Simulation summary

monoclinic HfO₂ (P2₁/c), Lu_Hf–S_O pair, charge -1, on the O site with 3 Hf at 2.04 to 2.14 Å
functional: r2SCAN
O QTAIM charge (single atom, 2.2 Å from the defect centre, lower-valued of 2 site types there): -1.37 e
Bader charge of one O atom 2.2 Å from the defect center (higher value of the 2 types at that distance): -1.31 e
Bader charge on a single O atom at 2.3 Å from the defect centre: -1.35 e
Bader charge on a single O atom at 2.6 Å from the defect centre: -1.31 e
Bader charge on a single Hf atom at 2.7 Å from the defect centre: 2.55 e
Bader charge on a single Hf atom at 2.8 Å from the defect centre: 2.54 e